r²SCAN gives a Ga atom (bonded to 4 O; 3.76 Å from the defect) at interstitial H (charge +1; as a hydroxyl; nearest metals Ga at 2.3 Å, Zn at 2.4 Å, Zn at 2.8 Å, Ga at 3.0 Å and Ga at 3.3 Å) in gallium zinc oxide (amorphous, 5 Ga per 1 Zn) (remark: such values missed their lab check; a learned potential made the glass) a ⁷¹Ga NMR quadrupolar coupling parameter C_Q of 17.9 MHz and a η (EFG) of 0.46. r²SCAN predicts that a Ga atom (bonded to 4 O at 1.82 to 1.92 Å) in indium gallium oxide (amorphous, 2 In per 1 Ga) (quenched, defect-free, sample ID 3) (remark: such values missed their lab check; a learned potential made the glass) has a ⁷¹Ga NMR quadrupolar coupling parameter C_Q of 20.6 MHz and a η (EFG) of 0.24. r²SCAN predicts that a Ga atom (bonded to 5 O; 3.98 Å from the defect) at interstitial H (charge -1; as H on metal; nearest metals Ga at 1.7 Å, In at 1.8 Å, Ga at 2.3 Å, In at 2.8 Å and Ga at 3.6 Å) in indium gallium oxide (amorphous, 1 In per 5 Ga) (remark: such values missed their lab check; a learned potential made the glass; usually not the lowest form at this charge) has a ⁷¹Ga NMR quadrupolar coupling parameter C_Q of -15.2 MHz and a η (EFG) of 0.87. r²SCAN gives a Ga atom (neighbours O at 1.88, 1.89 and 1.93 Å; H at 1.53 Å; nearest metal Ga at 2.87 Å; 1.53 Å from the defect) at an O vacancy holding one H (charge -1; as H on metal; the missing O was bonded to 3 Ga; nearest metals Ga at 1.7 Å, Ga at 1.7 Å, Ga at 1.7 Å, Ga at 3.5 Å and Ga at 3.7 Å) in non-crystalline In–Ga–Zn oxide with [In]:[Ga]:[Zn] = 1:4:1 (remark: such values missed their lab check; a learned potential made the glass; metals trap two of the electrons, and in HSE06 such forms are almost never as stable as charge +1) a ⁷¹Ga NMR quadrupolar coupling parameter C_Q of -35.1 MHz and a η (EFG) of 0.26. r²SCAN gives a Ga atom (bonded to 4 O; 3.10 Å from the defect) at an O vacancy with one H 2.5 Å away (charge -1; as H on metal; the missing O was bonded to 1 In and 2 Zn; the metals nearest to the vacant site are Zn at 1.2 Å, In at 1.9 Å, Zn at 2.8 Å, Ga at 3.1 Å and Ga at 3.4 Å) in amorphous InGaZnO4 of low density (5.24 g/cm³) (remark: such values missed their lab check; a learned potential made the glass; metals trap two of the electrons, and in HSE06 such forms are almost never as stable as charge +1; the sign means little, as η is near 1) a ⁷¹Ga NMR quadrupolar coupling parameter C_Q of 14.0 MHz and a η (EFG) of 0.93. r²SCAN gives a Ga atom (bonded to 4 O; to 6 O without the defect; 2.57 Å from the defect) at an O vacancy holding one H (charge +1; as H on metal; the missing O was bonded to 1 In, 2 Ga and 1 Zn; nearest metals Ga at 1.9 Å, In at 2.4 Å, Zn at 2.5 Å, Ga at 2.6 Å and Ga at 3.5 Å) in non-crystalline In–Ga–Zn oxide with [In]:[Ga]:[Zn] = 3:2:1 (remark: such values missed their lab check; a learned potential made the glass) a ⁷¹Ga NMR quadrupolar coupling parameter C_Q of -19.9 MHz and a η (EFG) of 0.45. LAK on r²SCAN geometries predicts that a Ga atom (bonded to 4 O; 2.64 Å from the defect) at an O vacancy with one H 2.2 Å away (charge -1; as H on metal; the missing O was bonded to 2 Ga and 1 Zn; the metals nearest to the vacant site are Ga at 1.2 Å, Zn at 1.9 Å, Ga at 2.4 Å, Ga at 2.7 Å and Zn at 3.1 Å) in amorphous Ga-Zn oxide (Ga:Zn = 2:1) (remark: such values missed their lab check; a learned potential made the glass; metals trap two of the electrons) has a ⁷¹Ga NMR quadrupolar coupling parameter C_Q of 12.7 MHz. r²SCAN predicts that a Ga atom (bonded to 4 O; to 5 O without the defect; 3.48 Å from the defect) at interstitial H (charge -1; as H on metal; nearest metals Ga at 1.5 Å, Zn at 2.3 Å, Ga at 3.1 Å, Ga at 3.2 Å and Ga at 3.2 Å) in non-crystalline In–Ga–Zn oxide with [In]:[Ga]:[Zn] = 1:2:1 (remark: such values missed their lab check; a learned potential made the glass; usually not the lowest form at this charge) has a ⁷¹Ga NMR quadrupolar coupling parameter C_Q of 24.7 MHz and a η (EFG) of 0.76. HSE06 on r²SCAN geometries predicts that a Ga atom (bonded to 4 O; 3.26 Å from the defect) at an O vacancy holding two H (charge +2; as one H on metal and a hydroxyl; the missing O was bonded to 3 Ga; nearest metals Ga at 1.8 Å, Ga at 1.8 Å, Ga at 2.3 Å, Ga at 2.9 Å and Ga at 3.3 Å) in amorphous form of Ga2O3 (remark: such values missed their lab check; a learned potential made the glass) has a ⁷¹Ga NMR quadrupolar coupling parameter C_Q of 15.0 MHz. LAK on r²SCAN geometries gives a Ga atom (bonded to 4 O and 1 H; to 4 O without the defect; 1.90 Å from the defect) at an O vacancy with one H 4.0 Å away (charge -1; as H on metal; the missing O was bonded to 2 Ga and 2 Zn; the metals nearest to the vacant site are Ga at 1.3 Å, Zn at 1.8 Å, Zn at 2.0 Å, Zn at 3.1 Å and Ga at 3.6 Å) in non-crystalline In–Ga–Zn oxide with [In]:[Ga]:[Zn] = 1:3:6 (remark: such values missed their lab check; a learned potential made the glass; metals trap two of the electrons, and in HSE06 such forms are almost never as stable as charge +1; includes a lasting rearrangement of the glass) a ⁷¹Ga NMR quadrupolar coupling parameter C_Q of 13.9 MHz. HSE06 on r²SCAN geometries gives a Ga atom (bonded to 5 O; 3.99 Å from the defect) at an O vacancy with one H 3.6 Å away (charge -1; as H on metal; the missing O was bonded to 3 In and 1 Zn; the metals nearest to the vacant site are In at 1.7 Å, In at 2.0 Å, In at 2.3 Å, In at 3.5 Å and In at 3.9 Å) in amorphous In-Ga-Zn oxide (In:Ga:Zn = 10:1:1) (remark: such values missed their lab check; a learned potential made the glass; it may ionize in a larger cell; metals trap two of the electrons, and in HSE06 such forms are almost never as stable as charge +1) a ⁷¹Ga NMR quadrupolar coupling parameter C_Q of 16.8 MHz. HSE06 on r²SCAN geometries predicts that a Ga atom (bonded to 4 O; 2.70 Å from the defect) at interstitial H (charge +1; as a hydroxyl; nearest metals Ga at 2.5 Å, In at 2.6 Å, Ga at 2.7 Å, Ga at 2.8 Å and In at 3.2 Å) in indium gallium oxide (amorphous, 1 In per 2 Ga) (remark: such values missed their lab check; a learned potential made the glass) has a ⁷¹Ga NMR quadrupolar coupling parameter C_Q of 13.2 MHz. HSE06 on r²SCAN geometries predicts that a Ga atom (bonded to 4 O; 3.56 Å from the defect) at an O vacancy (charge +2; the missing O was bonded to 1 In and 2 Ga; nearest metals Ga at 1.9 Å, In at 2.0 Å, Ga at 2.2 Å, In at 2.9 Å and Ga at 3.6 Å) in non-crystalline In–Ga–Zn oxide with [In]:[Ga]:[Zn] = 2:3:1 (remark: such values missed their lab check; a learned potential made the glass; includes a lasting rearrangement of the glass) has a ⁷¹Ga NMR quadrupolar coupling parameter C_Q of -15.9 MHz. r²SCAN gives a Ga atom (bonded to 4 O; 2.01 Å from the defect) at an O vacancy (charge +2; the missing O was bonded to 2 In and 2 Ga; nearest metals Ga at 2.0 Å, Ga at 2.1 Å, In at 2.6 Å, In at 2.7 Å and In at 3.6 Å) in indium gallium oxide (amorphous, 3 In per 1 Ga) (remark: such values missed their lab check; a learned potential made the glass; the sign means little, as η is near 1) a ⁷¹Ga NMR quadrupolar coupling parameter C_Q of 16.5 MHz and a η (EFG) of 0.98. LAK on r²SCAN geometries predicts that a Ga atom (bonded to 4 O; 3.51 Å from the defect) at an O vacancy (charge +2; the missing O was bonded to 4 In; nearest metals In at 2.3 Å, In at 2.4 Å, In at 2.5 Å, In at 2.6 Å and Ga at 3.5 Å) in non-crystalline In–Ga–Zn oxide with [In]:[Ga]:[Zn] = 3:1:2 (remark: such values missed their lab check; a learned potential made the glass; the sign means little, as η is near 1) has a ⁷¹Ga NMR quadrupolar coupling parameter C_Q of 15.1 MHz. HSE06 on r²SCAN geometries gives a Ga atom (bonded to 4 O; 3.09 Å from the defect) at interstitial H (charge +1; as a hydroxyl; nearest metals In at 2.5 Å, Ga at 2.5 Å, Ga at 2.7 Å, Ga at 3.1 Å and Ga at 3.1 Å) in amorphous In-Ga oxide (In:Ga = 1:1) (remark: such values missed their lab check; a learned potential made the glass; includes a lasting rearrangement of the glass) a ⁷¹Ga NMR quadrupolar coupling parameter C_Q of 18.1 MHz. HSE06 on r²SCAN geometries gives a Ga atom (bonded to 4 O; 3.24 Å from the defect) at an O vacancy holding one H (charge +1; as H on metal; the missing O was bonded to 1 Ga and 2 Zn; nearest metals Ga at 1.9 Å, Zn at 1.9 Å, Zn at 2.5 Å, Ga at 3.3 Å and Zn at 3.4 Å) in amorphous In-Ga-Zn oxide (In:Ga:Zn = 1:1:2) (remark: such values missed their lab check; a learned potential made the glass) a ⁷¹Ga NMR quadrupolar coupling parameter C_Q of -5.0 MHz. HSE06 on r²SCAN geometries predicts that a Ga atom (with a share of the trapped electrons; neighbours O at 1.86, 1.90 and 1.91 Å; nearest metal Zn at 2.40 Å; 1.45 Å from the defect) at an O vacancy (charge 0; the missing O was bonded to 1 Ga and 3 Zn; nearest metals Ga at 1.4 Å, Zn at 1.7 Å, Zn at 2.0 Å, Zn at 2.3 Å and Zn at 3.4 Å) in gallium zinc oxide (amorphous, 1 Ga per 5 Zn) (remark: such values missed their lab check; a learned potential made the glass) has a ⁷¹Ga NMR quadrupolar coupling parameter C_Q of -14.5 MHz and a η (EFG) of 0.13. r²SCAN gives a Ga atom (bonded to 4 O at 1.83 to 1.89 Å) (the 3rd highest in coupling of 3 such) in gallium zinc oxide (amorphous, 1 Ga per 1 Zn) (quenched, defect-free, sample ID 7) (remark: such values missed their lab check; a learned potential made the glass) a ⁷¹Ga NMR quadrupolar coupling parameter C_Q of 14.5 MHz and a η (EFG) of 0.09. r²SCAN gives a Ga atom (bonded to 5 O at 1.87 to 2.07 Å) in non-crystalline In–Ga–Zn oxide with [In]:[Ga]:[Zn] = 1:3:2 (quenched, defect-free, sample ID 8) (remark: such values missed their lab check; a learned potential made the glass) a ⁷¹Ga NMR quadrupolar coupling parameter C_Q of 11.5 MHz and a η (EFG) of 0.46. HSE06 on r²SCAN geometries gives a Ga atom (bonded to 4 O; 2.55 Å from the defect) at interstitial H (charge -1; as H on metal; nearest metals Ga at 1.5 Å, Ga at 2.6 Å, Zn at 2.9 Å, Zn at 3.0 Å and Ga at 3.1 Å) in gallium zinc oxide (amorphous, 1 Ga per 2 Zn) (remark: such values missed their lab check; a learned potential made the glass; usually not the lowest form at this charge; includes a lasting rearrangement of the glass) a ⁷¹Ga NMR quadrupolar coupling parameter C_Q of 8.6 MHz. r²SCAN predicts that a Ga atom (with a share of the trapped electrons; neighbours O at 1.86, 1.91 and 1.91 Å; nearest metal Ga at 2.41 Å; 1.0 Å from the defect) at an O vacancy with one H 2.2 Å away (charge -1; as H on metal; the missing O was bonded to 1 In and 2 Ga; the metals nearest to the vacant site are Ga at 1.0 Å, Ga at 1.8 Å, In at 2.7 Å, In at 3.0 Å and Zn at 3.4 Å) in non-crystalline In–Ga–Zn oxide with [In]:[Ga]:[Zn] = 2:1:1 (remark: such values missed their lab check; a learned potential made the glass; metals trap two of the electrons, and in HSE06 such forms are almost never as stable as charge +1; the sign means little, as η is near 1) has a ⁷¹Ga NMR quadrupolar coupling parameter C_Q of 26.7 MHz and a η (EFG) of 0.98. HSE06 on r²SCAN geometries gives a Ga atom (bonded to 6 O at 1.92 to 2.33 Å) in non-crystalline In–Ga–Zn oxide with [In]:[Ga]:[Zn] = 3:1:1 (quenched, defect-free, sample ID 8) (remark: such values missed their lab check; a learned potential made the glass) a ⁷¹Ga NMR quadrupolar coupling parameter C_Q of 17.1 MHz. HSE06 on r²SCAN geometries predicts that a Ga atom (bonded to 4 O; to 5 O without the defect; 1.99 Å from the defect) at an O vacancy (charge +2; the missing O was bonded to 2 In and 1 Ga; nearest metals Ga at 2.0 Å, In at 2.4 Å, In at 2.4 Å, Zn at 3.1 Å and Ga at 3.3 Å) in amorphous In-Ga-Zn oxide (In:Ga:Zn = 2:1:2) (remark: such values missed their lab check; a learned potential made the glass) has a ⁷¹Ga NMR quadrupolar coupling parameter C_Q of 6.9 MHz. r²SCAN predicts that a Ga atom (bonded to 4 O; 3.54 Å from the defect) at an O vacancy holding one H (charge -1; as H on metal; the missing O was bonded to 2 In and 2 Zn; nearest metals In at 1.7 Å, In at 2.1 Å, Zn at 2.3 Å, Zn at 2.3 Å and In at 3.2 Å) in non-crystalline In–Ga–Zn oxide with [In]:[Ga]:[Zn] = 4:2:3 (remark: such values missed their lab check; a learned potential made the glass; metals trap two of the electrons, and in HSE06 such forms are almost never as stable as charge +1) has a ⁷¹Ga NMR quadrupolar coupling parameter C_Q of 15.9 MHz and a η (EFG) of 0.50.